When the band of the Mo-C stretch of CH bonded to two C and Mo (mixed with the symmetric Mo-C stretch of CH bonded to two C and two Mo; one mode per cell) at the reacting site after the step C5H5* → C5H4* + H* (earlier: Cp is adsorbed alone) on bare Mo(110) (1.1 nm² cell) is calculated with DFT (PBEsol) (remark: the product may have lower forms), the mean length of the bonds involved in the stretch is 2.309 Å.
We ran DFT (PBEsol) on the band of the symmetric N-C stretch of CH3 bonded to N (mixed with the rock of CH3 bonded to N; 3 modes per cell) at the reacting site after the step Si-H* + Hf(NMe2)4 → Si-Hf(NMe2)3* + HNMe2 on hydrogen-terminated Si-face 4H-SiC(0001) surface (one H on each surface Si) (1.0 nm² supercell) (remark: the product may have lower forms) and found that its mean length of the bonds involved in the stretch is 1.447 Å.
We ran DFT (PBEsol) on the band of the C-C stretch of CH bonded to two C and Hf (mixed with the bend of CH bonded to two C and Hf; C-C stretch of CH3 bonded to C; the highest in wavenumber of 3 such; one mode per cell) at the reacting site after the step N-H* + Hf(MeCp)2Me(OMe) → N-Hf(MeCp)2(OMe)* + CH4 on (0001) face of beta-Si<sub>3</sub>N<sub>4</sub> carrying 6.0 NH<sub>2</sub> sites and 6.0 NH sites per nm² (1.5 nm² supercell) (remark: the product may have lower forms) and found that its mean length of the bonds involved in the stretch is 1.418 Å.
We ran DFT (PBEsol) on the band of the symmetric C-H stretch of CH3 bonded to N (one mode per cell) at the reacting site before the step O-Hf(NEtMe)(OH)2* + H2O → O-Hf(OH)3* + HNEtMe (earlier: Hf(NEtMe)4 binds at O-H and loses NEtMe as HNEtMe, then H2O replaces the grafted group's NEtMe with OH, releasing HNEtMe (twice)) on α-cristobalite SiO<sub>2</sub>(101) with a single-silanol density of 4.9 nm⁻² (1.6 nm² supercell) and found that its mean length of the bonds involved in the stretch is 1.111 Å.
When the band of the O-H stretch of hydrogen-bonded OH bonded to In and Zn (one mode per cell) at the reacting site before the step O-H* + AlMe3 → O-AlMe2* + CH4 on amorphous InGaZnO<sub>4</sub> surface model (OH coverage = 6.9 nm⁻²) (1.2 nm² supercell) is calculated with rev-vdW-DF2 (remark: one small patch, and a learned potential made the glass), the mean length of the bonds involved in the stretch is 0.983 Å.
We ran DFT (PBEsol) on the band of the O-H stretch of OH bonded to Al (the higher in wavenumber of 2 such; one mode per cell) at the reacting site before the step O-H* + HfCl4 → O-HfCl3* + HCl on amorphous Al2O3 with 7.2 OH per nm² (1.1 nm² cell) (remark: one small patch, and a learned potential made the glass; other bonds also changed, which the equation doesn't show) and found that its mean length of the bonds involved in the stretch is 0.966 Å.
When the band of the antisymmetric Hf-O stretch of O bonded to three Hf and Ti (mixed with the Hf-O stretch of O bonded to Hf and Ti; Ti-O stretch of O bonded to three Hf and Ti; one mode per cell) at the reacting site after the step O-H* + TiCl4 → O-TiCl3* + HCl on hydroxylated m-HfO<sub>2</sub>(-111) (2.3 terminal OH and 2.3 μ-OH per nm²) (1.3 nm² supercell) is calculated with r2SCAN+rVV10 (remark: the product may have lower forms), the mean length of the bonds involved in the stretch is 2.264 Å and the Cartesian interatomic force constant along the bond is 0.2 eV/Å².
When the band of the Mo-Cl stretch of Cl bonded to Cu and Mo (one mode per cell) at the reacting site after the step MoO2Cl2 → MoO2Cl* + Cl* on clean Cu(110) (1.1 nm² supercell) is calculated with rev-vdW-DF2 (remark: the product may have lower forms), the mean length of the bonds involved in the stretch is 2.355 Å.
When the band of the antisymmetric Ti-N stretch of N bonded to Mo and five Ti (the lower in wavenumber of 2 such; one mode per cell) at the reacting site after the step MoO2Cl2 → MoO2Cl* + Cl* on bare TiN(100) (1.2 nm² supercell) is calculated with r2SCAN+rVV10 (remark: the product may have lower forms), the mean length of the bonds involved in the stretch is 2.139 Å and the Cartesian interatomic force constant along the bond is 2.9 eV/Å².
We ran rev-vdW-DF2 on the band of the Mo-O stretch of O bonded to Mo (one mode per cell) at the reacting site after the step MoO2Cl2 → MoO2Cl* + Cl* on bare ZnO(10-10) in the wurtzite structure (1.3 nm² supercell) (remark: the product may have lower forms) and found that its mean length of the bonds involved in the stretch is 1.678 Å.
We ran rev-vdW-DF2 on the band of the antisymmetric C-H stretch of CH3 bonded to three Rh (2 modes per cell) at the reacting site after the step InMe3 → InMe2* + Me* on clean Rh(111) (1.0 nm² supercell) (remark: the product may have lower forms) and found that its mean length of the bonds involved in the stretch is 1.124 Å.
When the band of the antisymmetric P-H stretch of PH2 bonded to Ge (one mode per cell) at the reacting site after the step PH3(g) → PH2* + H* (at the two atoms of one dimer (bare Ge and bare Ge)) on bare Ge(001) slab with the (2×1) reconstruction (2.6 nm² supercell) is calculated with DFT (PBEsol) (remark: the product may have lower forms), the mean length of the bonds involved in the stretch is 1.438 Å.
When the band of the C-C stretch of CH3 bonded to C (2 modes per cell) at the reacting site before the step ZnEt* → Zn* + Et* (earlier: ZnEt2 dissociates at its bond to Et) on clean Ir(111) (1.0 nm² supercell) is calculated with rev-vdW-DF2, the mean length of the bonds involved in the stretch is 1.523 Å.
We ran r2SCAN+rVV10 on the band of the antisymmetric Al-N stretch of N bonded to two Al and two C (mixed with the skeletal bend at N bonded to two Al and two C; one mode per cell) at the reacting site before the step SiMe3* → SiMe2* + Me* (earlier: SiMe3(NMe2) dissociates at its bond to NMe2) on clean Al(111) (1.1 nm² supercell) and found that its mean length of the bonds involved in the stretch is 2.026 Å, its Cartesian interatomic force constant along the bond is 4.6 eV/Å² and its contribution of the assigned motion to the band is 39 %.
We ran DFT (PBEsol) on the band of the symmetric Ge-H stretch of GeH2 bonded to two Ge (one mode per cell) at the reacting site after the step Ge2H6(g) → Ge2H5* + H* (at neighbouring atoms of two dimers in one row (bare Si and bare Ge)) on bare Si(001) slab with the (2×1) reconstruction (2.4 nm² supercell) (remark: the product may have lower forms) and found that its mean length of the bonds involved in the stretch is 1.536 Å.
We ran DFT (PBEsol) on the band of the Ru-C stretch of CH bonded to two C and Ru (mixed with the skeletal bend at CH bonded to two C and Ru; one mode per cell) at the reacting site before the step C5H5* → C5H4* + H* (earlier: Cp is adsorbed alone) on bare Ru(0001) (1.0 nm² cell) and found that its mean length of the bonds involved in the stretch is 2.143 Å.